Calculations on the (110) surface of MgVRu2 (P4/mmm) (4.2 Å film) with optB88-vdW yield a calculated VBM–CBM gap of 0.00 eV.

With MACE-MPA-0 (machine-learned potential), we obtain for Sn substituting for Ti (site 2 of 3) in Ti3TaGa2N2 (P3m1) (1 in 12) a substitution energy of 3.80 eV.

Calculations on Ag1 Ta1 (Pm-3m) with DFT-PBEsol (remark: doubtful: two programs disagree under PBEsol) yield a n(589 nm) of 2.387 and an extinction coefficient at 193 nm of 2.489.

Calculations on gallium on the silicon site (site 3 of 3) in Co1 Pt3 Sc2 Si4 (P-4m2) (1 out of 16) with HISS yield a mean density of states in a window of roughly ±0.4 eV centred on EF of 0.301 states/eV per atom.

Calculations on an As1 Cs2 F6 Rb1(110) slab (Fm-3m) (film thickness 6.6 Å) with optB88-vdW (remark: doubtful: it includes the strain energy of another functional's geometry) yield a surface formation energy of 0.34 J/m2.

With HSE12+SOC, we obtain for a thin (11-20)-oriented layer of In1 Mg1 Zn1 (approximately 9 Å thick, with Al on the outermost In sites) a mean density of states in a window of roughly ±0.2 eV centred on EF of 0.378 states/eV per atom.

Calculations on Fe3 Ni2 Pt5 (P2/m) with DFT-r2SCAN yield a unit-cell edge length a of 6.092 angstrom, a lattice parameter b of 3.660 angstrom, a unit-cell edge length c of 6.100 angstrom, a density of 15.39 g/cm3, a mean nearest-neighbour (NN) spacing of 2.643 angstrom and a lattice parameter β (conventional cell) of 90.37 deg.

Calculations on Ag1 La1 Se1 Te1 (R-3m) with DFT-HSE06 yield a heat of formation of -1.40 eV/atom.

Calculations on zinc on the thallium site (9-fold site) in Gd1 Te6 Tl9 (I4/m) (1 out of 18) with DFT-PBEsol (remark: doubtful) yield a substitution energy of 0.90 eV.

With DFT (LDA), we obtain for selenium on the nitrogen site in Ag1 C1 N1 S1 (Pnnm) (dopant: Se, 12.5%) a total magnetization of the cell of 1.001 μB and a maximum local spin moment of 0.299 μB.

Calculations on the (100) surface of MgMo2Si2 (P4/mbm) (9.9 Å film) with HSEsol (remark: doubtful: it includes the strain energy of another functional's geometry) yield a surface formation energy of 2.99 J/m2.

Calculations on Ir2SbAsTe2 (P21) with DFT-r2SCAN yield an electron band mass of 0.79 m0.

With DFT-r2SCAN, we obtain for a Cu2 Hf1 In1(110) slab (Fm-3m) (film thickness 6.7 Å) a work function φ of 4.59 eV.

Calculations on Ag1 F5 Fr1 (C2/m) with DFT-PBEsol yield a bulk modulus B of 21 GPa.

With SevenNet-0 (machine-learned potential), we obtain for Ag5PdAl (P1) a bulk modulus B of 99 GPa.

With DFT-PBEsol, we obtain for B4 Ta2 Ti1 (Immm) a mean density of states in a window of roughly ±0.4 eV centred on EF of 0.190 states/eV per atom.

With DFT-HSE06, we obtain for the (010) surface of Al4PAsSb2 (Cm) (4.1 Å film) a mean nearest-neighbour (NN) spacing of 2.408 angstrom, a slab thickness between the outermost nuclei of 3.098 angstrom and a closest atom–atom distance of 2.286 angstrom.

Calculations on the (001) surface of ScCr2Te4 (C2/m) (12.2 Å film) with HSE12s (remark: doubtful: it includes the strain energy of another functional's geometry) yield a surface formation energy of 0.67 J/m2.

With AM05, we obtain for Au3 Cu2 Ge1 (P4/mmm) a mean density of states in a window of roughly ±0.4 eV centred on EF of 0.327 states/eV per atom.

Calculations on antimony on the tin site in S2 Se2 Sn1 Zr1 (P-3m1) (1 out of 4) with B3LYP (remark: doubtful) yield a total magnetization of the cell of 0.500 μB and a maximum local spin moment of 0.092 μB.

Calculations on a neutral vacancy on the platinum sublattice in Ba4 Br2 Pd1 Pt1 (P2/m) (32-atom cell, μi = μi(pure element)) with PET-MAD-S 1.6 (machine-learned potential) yield a defect formation enthalpy ΔHf of 2.03 eV.

Calculations on Fe12 Ge1 Si3 (Pm-3m) with TM yield a magnetization M of 1.24 μ_B/atom.

With DFT-r2SCAN, we obtain for lead on the silver site in Ag1 C1 Ca2 Ir1 (P4/mmm) (1 out of 6) a unit-cell edge length a of 5.142 angstrom, a unit-cell edge length c of 3.832 angstrom, a ⟨dNN⟩ (dopant site, 8-fold coordination) of 3.256 angstrom and a relative variation of the volume per atom of 0.435 %.

With DFT-HSE06, we obtain for nickel on the platinum site in Ag1 Au1 Pt1 Zn1 (P4mm) (1 out of 8) a substitution energy of 0.95 eV.